First-principles data

PBE predicts that B2 ScPt (Pm-3m) has an average DOS within approximately ±0.2 eV of the Fermi level of 0.596 states/eV per atom, a ⟨vF⟩ of 7.516 10⁵ m/s, an intraband plasma frequency ωp (isotropic average) of 7.083 eV and a directionally averaged resistivity–mean free path product of 7.525 10⁻¹⁶ Ω m². r²SCAN predicts that Ag₂TaTi (P6̄m2, No. 187) (at the lattice parameters of TiTaCu₂) has an average DOS within approximately ±0.2 eV of the Fermi level of 0.906 states/eV per atom, an intraband plasma frequency ωp (isotropic average) of 4.630 eV, an unscreened plasma energy in the basal plane of 4.798 eV, a c-axis Drude plasma frequency of 4.273 eV, a directionally averaged resistivity–mean free path product of 10.43 10⁻¹⁶ Ω m² and a ρλ perpendicular to the c-axis of 9.936 10⁻¹⁶ Ω m². PBEsol predicts that NaCl-type CHf has an average DOS within approximately ±0.2 eV of the Fermi level of 0.145 states/eV per atom, an intraband plasma frequency ωp (isotropic average) of 3.548 eV and a directionally averaged resistivity–mean free path product of 27.05 10⁻¹⁶ Ω m². LDA predicts that ZrNi2Al (Fm-3m) (on the lattice of ZrNi2Ga) has an average DOS within approximately ±0.2 eV of the Fermi level of 0.777 states/eV per atom, a ⟨vF⟩ of 3.414 10⁵ m/s and a max. atomic spin moment ms of 0.000 μB. PBEsol gives AuGa (P2₁3, No. 198) (at the lattice parameters of PdGa) (remark: doubtful) an average DOS within approximately ±0.2 eV of the Fermi level of 0.254 states/eV per atom. TPSS predicts that MgCuSn (F-43m) has an average DOS within approximately ±0.2 eV of the Fermi level of 0.338 states/eV per atom and a ⟨vF⟩ of 10.14 10⁵ m/s. vdW-DF predicts that L12 PbPd₃ (remark: doubtful: the average over energy may be far from the value at the Fermi level itself, and can even change the other way) has an average DOS within approximately ±0.2 eV of the Fermi level of 0.342 states/eV per atom. PBE+D3(BJ) predicts that AlNaSi (P4/nmm, No. 129) (ε_biax = -1% in the (001) plane) has an average DOS within approximately ±0.2 eV of the Fermi level of 0.148 states/eV per atom, a strain energy Es of 1.606 meV/atom and a direction-averaged in-plane stress σip (positive for tension) of -1.227 GPa.